First-principles data

| Crystal | Space group | Case | Method | Remark | Result |
|---|---|---|---|---|---|
| IrLaCa2Sr | P2/m, no. 10 | Pt substituting for Ir (PtIr), 1 in 6 | r2SCAN+rVV10 | - | density of states within about 0.4 eV of the Fermi level 0.698 states/eV per atom |
| Al3In2RhY3 | P-62m, no. 189 | (10-10)-oriented surface, 6.2 Å film | optB88-vdW | - | computed band gap 0.00 eV |
| karrooite (magnesium dititanate) | Cmcm, no. 63 | Ir substituting for Ti (IrTi), 1 in 12 | r2SCAN meta-GGA | - | net spin moment of the cell 1 μB; largest spin moment on one atom 0.524 μB |
| ZnNiPdBa | R3m, no. 160 | - | DFT (PBEsol) | - | elastic Debye temperature 226.4 K |
| MgNi2Sb | Fm-3m | - | r2SCAN+rVV10 | - | density of states within about 0.2 eV of the Fermi level 0.398 states/eV per atom; mean Fermi velocity 6.641 10⁵ m/s |
| Ti5O2 | - | thin (001)-oriented layer, about 8 Å thick | HSE06 hybrid DFT | - | work function 2.95 eV |
| PdTa2Ti5 | Fmm2, no. 42 | - | DFT-LDA | - | density of states within about 0.4 eV of the Fermi level 1.390 states/eV per atom |
| SrRa2Po3 | P-3m1, no. 164 | - | TM | - | mean electron effective mass 0.35 m_e |
| K2NaScF6 | I4/m | (100) surface, 8.9 Å film | optPBE-vdW | - | ionization energy 6.98 eV |
| Al5GaN4P2 | Cm, no. 8 | Ge substituting for P (GeP) (site 2 of 2), 1 in 8 | AK13 | - | largest spin moment on one atom 0.296 μB |
| AlMoSr2O6 | Fm-3m, no. 225 | neutral Al-on-Mo antisite defect (AlMo), 40-atom cell, from the pure elements | mBEEF | doubtful: it includes the strain energy of another functional's geometry | formation energy -3.22 eV |
| Cd3HgZnS5 | R3m | (11-20) surface, 6.1 Å film | r2SCAN+D3(BJ)-ATM | - | electron affinity 4.08 eV |
| Sn2Nb | I4/mmm, no. 139 | (100)-oriented surface, 7.3 Å film | DFT (PBEsol) | - | density of states within about 0.2 eV of the Fermi level 0.535 states/eV per atom |
| CoRu3V4 | P4/mmm, no. 123 | (110)-oriented surface, 10.5 Å film | optPBE-vdW | - | density of states within about 0.2 eV of the Fermi level 1.212 states/eV per atom; spin polarisation near the Fermi level 13.97 %; largest spin moment on one atom 1.253 μB |
| Ni2FeRhO6 | R3, no. 146 | neutral Fe-on-Rh antisite defect (FeRh), 40-atom cell | r2SCAN meta-GGA | - | mean outward shift of the defect site's first shell of neighbours 0.012 Å; largest shift of a host atom 0.069 Å |
| ZnAgSr2 | Pm, no. 6 | - | r2SCAN meta-GGA | - | density of states within about 0.4 eV of the Fermi level 0.702 states/eV per atom |
| Ag2PdY3 | P4/mmm, no. 123 | (110)-oriented surface, 7.5 Å film | r2SCAN meta-GGA | - | mean distance to the nearest neighbour 2.984 Å; distance between the film's outermost nuclei 5.153 Å; shortest distance between two atoms 2.819 Å |
| AgTi3Te6 | R-3, no. 148 | (11-20)-oriented surface, 9.8 Å film | GAM | - | work function 4.82 eV |
| GaAg2Y3 | P4/mmm, no. 123 | - | PET-OMat-S (machine-learned potential) | - | volume 23.8 Å³/atom |
| Ba3Se2Po | P-3m1, no. 164 | (10-10)-oriented surface, 16.4 Å film | r2SCAN+D3(BJ)-ATM | - | electron affinity 2.47 eV |
| TiZr2HfC2N2 | C2/m, no. 12 | - | HSE06 hybrid DFT | - | density of states within about 0.4 eV of the Fermi level 0.256 states/eV per atom |
| Mo2C (dimolybdenum carbide) | R-3m, no. 166 | (11-20)-oriented surface, 5.9 Å film | DFT (PBEsol) | - | surface energy 3.53 J/m2 |
| Ti3MoN2 | C2/m | (100) surface, 8.5 Å film | r2SCAN meta-GGA | - | work function 3.29 eV |
| IrU2C2 | I4/mmm, no. 139 | neutral H interstitial (H_i), 25-atom cell | r2SCAN meta-GGA | - | density of states within about 0.4 eV of the Fermi level 0.891 states/eV per atom; spin polarisation near the Fermi level 66.87 %; net spin moment of the cell 13.02 μB; largest spin moment on one atom 1.199 μB |